Calculated properties

B2 RhIn by DFT-PBEsol → volumetric mass density 11.15 g/cc, decomposition energy (negative if stable) -44 meV/atom, Fermi-level density of states 0.70 per eV per atom
Fe₂Pt₃Bi (I4/mmm) by DFT-r2SCAN → enthalpy of formation -0.29 eV/atom